Simulation summary

the reaction SiH3Br* → SiH2Br* + H* on Mo(111) by optB88-vdW//rev-vdW-DF2 (remark: not checked against measurements) → ΔEr (each adsorbed species calculated separately) -0.70 eV
*CH3CHNHCH3 → *CH3CNHCH3 + *H over Rh(111) by r2SCAN+rVV10//rev-vdW-DF2 (remark: not checked against measurements; the slab's lower magnetic state isn't used) → ΔEr (each adsorbed species calculated separately) -0.27 eV
a-SiO2 with a surface OH coverage of 4.1 per nm², reaction [C4H7O2]* + Ru(tmm)(CO)3 → [C4H7O2]Ru(tmm)(CO)2* + CO (Ru(tmm)(CO)3 = tricarbonyl(trimethylenemethane)ruthenium) at a full inhibitor layer of butanoic acid (bound by nPrCOOH + OH* → C4H7O2* + H2O; 3.4 per nm²), less one molecule per cell,, in-plane cell area 1.45 nm² by ωB97M-V//r2SCAN+rVV10 (remark: not checked against measurements; one patch of a glass that a learned potential made; the separated products may be too high; the slab has a lower form) → energy of the separated products relative to the separated reactants 0.65 eV
Cu (111), bare, reaction SiH2I2 → SiHI2* + H* at a full inhibitor layer of butanethiol (bound by BuSH → C4H9S* + ½ H2; 6.1 per nm²), in-plane cell area 1.48 nm² by rev-vdW-DF2//r2SCAN+rVV10 (remark: not checked against measurements; other bonds change too; the inhibitors move aside, over an unknown barrier) → adsorbed-product state energy with respect to the isolated reactants 1.84 eV
step in which adsorbed Al(C2H5)3 and adsorbed ScBr3 react to give adsorbed Al(C2H5)3Br and adsorbed ScBr2 on Al/Sc-terminated Al3Sc(111) by optB88-vdW//rev-vdW-DF2 (remark: this method puts whole depositions too far uphill) → ΔEr (each adsorbed species calculated separately) 1.08 eV
bare Ru(0001), reaction RuO4 → RuO3* + O* at a full inhibitor layer of pyridine (bound by pyridine → pyridine*; 2.5 per nm²), less one molecule per cell,, 1.57 nm² cell by r2SCAN+rVV10 (remark: not checked against measurements) → adsorbed-product state energy with respect to the isolated reactants -5.70 eV
hydrogenated amorphous silicon carbonitride (SiCN:H) with 39% H (modelled as Si36N22C28H54), reaction Si-C + H2O → Si-OH + H-C of one molecule with one Si-C bond, at one 1.89 Å bond picked as typical, with the attacked Si bonded to 3 N and 1 C, and the leaving C to 2 H and 2 Si at angles of 107°, 110° and 115° to the bond by PBE0-D3(BJ) on r2SCAN+rVV10 geometries (remark: the same calculation in r2SCAN+rVV10 missed its lab check on reaction energies; the glass is a bond-switching model) → reaction energy ΔE referenced to the isolated molecule and the bare glass, negative if favorable 0.18 eV
surface reaction TiHNF_ads → TiHN_ads + F_ads on TiN(100), N/Ti termination by optB88-vdW//rev-vdW-DF2 (remark: this method puts whole depositions too far uphill) → ΔEr (each adsorbed species calculated separately) 1.17 eV